First-principles data

CrPb₂SbO₆ (space group C2/m, monoclinic) / PBEsol (remark: doubtful: the gap is so narrow that the bands may be inverted) / harmonic average of the effective mass of holes over crystal directions 1.779 m0
BeMgZn2S4 (space group P-42m) / r²SCAN / cell volume per atom 19 A^3/atom
alpha-Pt₂Si, (100) plane strained biaxially by +2.4% / PBEsol / calculated band gap 0.0 eV
Zn₅CdMgS₇ (space group R3m, rhombohedral) / r²SCAN / electron band mass 0.22 m0